Simulation summary

LAK on r2SCAN geometries run on amorphous Ga-Zn-O with Ga:Zn = 1:1, O atom (bonded to 1 Ga and 3 Zn at 1.84 to 2.12 Å), defect-free quenched configuration #2 (remark: such values missed their lab check; a learned potential made the glass) finished: quadrupole coupling C_Q of ¹⁷O = -3.66 MHz
HSE06 (relaxed in HSE06) + transition-state theory with r2SCAN prefactors run on oxygen vacancy (V_O) in amorphous indium gallium oxide with In:Ga = 3:1, sample #6, 180 atoms (remark: a learned potential made the glass; not checked against measurements; corrected for the glass's own relaxation) finished: log10 of the defect's diffusivity in cm²/s (at 300 °C, Fermi level at the conduction band minimum, with trapping at charge 0) = -11.8